the reaction Co(acac)* + H* → Co* + Hacac* on Co/Si-terminated CoSi2(110) (Hacac: acetylacetone (enol), acac: acetylacetonate) was studied in harmonic transition-state theory on r2SCAN+rVV10//rev-vdW-DF2 (remark: the same calculation in rev-vdW-DF2 missed its lab check on barriers; the saddle is only one stage's, and another may be higher; DFT didn't follow the whole path), where its log10 of the forward rate constant in s⁻¹ (200 °C, per site at unit coverages) equals -3.2, its log10 of the forward rate constant in s⁻¹ (300 °C, per site at unit coverages) equals -0.4, its log10 of the forward rate constant in s⁻¹ (400 °C, per site at unit coverages) equals 1.7 and its log10 of the backward rate constant in s⁻¹ (300 °C, per site at unit coverages) equals -0.8.

H loss from cyclo[CH2CH2CH2CH2CH2CH2CHCH]* to the surface, giving cyclo[CH2CH2CH2CHCH2CH2CHCH]* + H*, on Ir(100) was studied in harmonic transition-state theory on RPBE//rev-vdW-DF2, where its log10 of the forward rate constant in s⁻¹ (200 °C) equals 1.1, its log10 of the forward rate constant in s⁻¹ (300 °C) equals 3.0, its log10 of the forward rate constant in s⁻¹ (400 °C) equals 4.4, its log10 of the backward rate constant in s⁻¹ (300 °C, per site at unit coverages) equals 6.3 and its log10 of the reaction probability per collision from the gas (300 °C) equals -10.0.